Calculated properties

compound & symmetry & case & functional & remark & result \\
\hline
TiSi (titanium monosilicide) & Pnma, No. 62 & tantalum at the silicon position, element-rich limits at μ$_{i}$ = μ$_{i}$(pure element) or where a vacancy formation energy reaches zero, other compounds neglected & optB86b-vdW on r2SCAN geometries & not checked against measurements & solution energy of Ta under Ti-rich conditions, relative to bulk Ta 1.82 eV; solution energy of Ta under Si-rich conditions, relative to bulk Ta 3.36 eV \\
Al$_{2}$O$_{3}$ on InP(001) with In termination & - & O atom (bonded to 1 P at 1.54 Å and 1 Al at 1.79 Å with an angle of 119°; bonded to the added P; 0.7 Å into the amorphous Al2O3 from the interface) at P on In's site (charge +2; 0.4 Å into the InP from the interface) in a stack & r2SCAN ΔSCF on HSE06 geometries & atoms' shifts narrowly missed their lab check; one small model of the interface; includes a wider rearrangement of the stack; atoms move off their sites & O 1s core-electron binding energy shift (ΔCEBE), zeroed at the interior average of the amorphous Al$_{2}$O$_{3}$ film without the defect 1.71 eV \\
a parallel bilayer of CdCl2 on SnSe2 midway between AbC AbC and AbC BcA stacking & - & sites lettered from the bottom, anions in capitals, strained to a common lattice & rev-vdW-DF2 & not checked against measurements; sensitive to the choice of valence shells & ΔE relative to AbC AbC stacking 15.05 meV per unit cell; d$_{int}$ (distance between the layers' facing atomic planes) 3.202 Å \\
amorphous AlOF model & - & ligand transfer F* + BBr3 → Br* + BFBr2, which hands Br to a top Al atom (originally bonded to 4 F and 2 O), 1.39 nm^2 surface supercell & rev-vdW-DF2//r2SCAN+rVV10 & not checked against measurements; one site of one small amorphous model; the starting site has a lower form & initial-state adsorption energy E$_{ads}$ (negative values indicate binding) -0.37 eV; overall reaction energy, separated reactants to separated products -0.28 eV; reaction energy with products still adsorbed, relative to the separated reactants 0.21 eV \\